First-principles data

According to r2SCAN meta-GGA, the (010) surface of monoclinic Ca2MnRuO6 in P2_1/c, monoclinic has a surface energy γ of 1.4 J m-2.
According to r2SCAN meta-GGA, tetragonal Mn2Ga6P in P4/mmm, tetragonal has a cell volume per atom of 17 A^3/atom.
At the r²SCAN+rVV10 level, Fe2Ga2Te5 in C2 shows a maximum on-site magnetic moment of 3.31 Bohr magnetons, a μ_0M_s of 0.00 T and an energy advantage of parallel spin alignment over the best alternative arrangement of -116 meV per magnetic atom.
At the DFT-LDA level, cubic ScTaMn4 in F-43m, cubic shows a bulk modulus of 240 GPa.